Simulation summary

crystal & symmetry & case & method & result \\
\hline
TaMoS4 & - & neutral Ta-on-Mo antisite in a sheet, 36-atom cell, from the pure elements & DFT-PBEsol & formation energy E$_f$ -0.53 eV \\
W$_3$Mo$_2$ & Fmmm & - & DFT-PBEsol & mean atomic volume 15.5 Å³/atom \\
(1 1 0)-oriented MgZn$_4$O$_5$ surface & I4/mmm & 6.4 Å film & B3LYP & ionisation energy 5.91 eV \\
anti-rutile dititanium nitride & - & - & vdW-DF & density of electronic states g(E) within roughly 0.4 eV on either side of the Fermi level 0.512 states/eV per atom \\